Computed values

We ran PBEsol on CsCl-type cobalt monosilicide [Pm-3m] (-1.5% biaxial strain in the (001) plane) (remark: doubtful) and found that its strain energy is -3.874 meV per atom. We ran MACE-MPA-0 (machine-learned potential) on IrMn7 [Fm-3m] (-1% uniaxial strain along [001]) and found that its strain energy is 0.432 meV per atom and its longitudinal stress in uniaxial tension (+) or compression (−) is -1.139 GPa. When MnPd5As [P4/mmm] (-3% biaxial strain in the (001) plane) is calculated with PET-OMat-S (machine-learned potential) (remark: not the ground state), the strain energy is 17.86 meV per atom and the average in-plane stress (tensile positive) is -6.372 GPa. When InAlPAs [Pmm2] (-1.5% uniaxial strain along [001]) is calculated with PET-OMat-S (machine-learned potential), the strain energy is 1.064 meV per atom and the longitudinal stress in uniaxial tension (+) or compression (−) is -0.888 GPa. When Al4SnGeTe2 [I-4] (-2.4% uniaxial strain along [110]) is calculated with PBEsol, the strain energy is 3.858 meV per atom and the longitudinal stress in uniaxial tension (+) or compression (−) is -1.808 GPa. When Nb2SbO7F [Cmmm] (+3% biaxial strain in the (001) plane, other dimensions held) is calculated with SevenNet-l3i5 (machine-learned potential), the strain energy is 32.05 meV per atom and the average in-plane stress (tensile positive) is 12.43 GPa. When 4H-germanium (+3% uniaxial strain along [0001], other dimensions held) is calculated with LAK, the strain energy is 9.611 meV per atom and the longitudinal stress in uniaxial tension (+) or compression (−) is 4.115 GPa. When InGaO3 II (+1.12% shear strain between [11-20] and [0001]) is calculated with PBEsol, the strain energy is 0.421 meV per atom and the τ is 1.034 GPa.